According to HSE06@PBE, silica in Ibam, no. 72 (P = 8 GPa) has a theoretical E_gap of 7.0 eV. As measured, SiO2 (amorphous, fused silica) at ambient pressure has a band gap of 8.7 eV.